When a surface F atom (bonded to Hf; 0.5 Å below the adsorbate-free surface's top heavy atom; one of 2 alike) beside intact adsorbed CoCp(CO)2 on fluorinated m-HfO2(-111) at a coverage of 18.3 F atoms nm⁻² (surface coverage 0.76 nm⁻²) is calculated with r2SCAN on r2SCAN+rVV10 geometries (remark: the surface is metastable, as it has a lower form; a bond of the surface opens), the ground-state partial charge on F from Bader analysis is -0.68 e and the max–min spread in initial-state F 1s chemical shifts among like atoms is 0.18 eV.